Calculations on hexagonal Al3Cu2Y in P6/mmm with PET-OMAD-S (machine-learned potential) yield a volume of 16.2 Å³ per atom.

With HSE12s, we obtain for MgZn3Zr4Rh4 in I4mm (-0.8% uniaxial strain along [001]) a volume of 16.6 Å³ per atom.

Calculations on TiVTa2C4 in P2/m with vdW-DF2 yield a volume of 11.0 Å³ per atom.

Calculations on orthorhombic WV in Cmmm with LDA yield a volume of 14.0 Å³ per atom.